At the r²SCAN level, Ni2AuCu in P4/mmm shows a frequency of the lowest Γ-point optical mode (negative values denote imaginary frequencies) of 130.0 cm^-1.
According to GGA-PBEsol, tetragonal BaScGaTe4 in P-42m has a frequency of the lowest Γ-point optical mode (negative values denote imaginary frequencies) of 25.13 cm^-1, a one-third of the trace of the high-frequency dielectric tensor of 8.203, a long-wavelength index of refraction (isotropic average) of 2.864 and an optical anisotropy Δn (ne − no) of 0.320.
At the MACE-MPA-0 (machine-learned potential) level, RbCd4P2As in R-3m (+0.5% biaxial strain in the (0001) plane) shows a frequency of the lowest Γ-point optical mode (negative values denote imaginary frequencies) of 36.95 cm^-1.
At the r²SCAN level, tetragonal Cu2InGaS4 in I-4 shows a frequency of the lowest Γ-point optical mode (negative values denote imaginary frequencies) of 72.70 cm^-1, a one-third of the trace of the high-frequency dielectric tensor of 5.793, a long-wavelength index of refraction (isotropic average) of 2.407 and an optical anisotropy Δn (ne − no) of -0.035.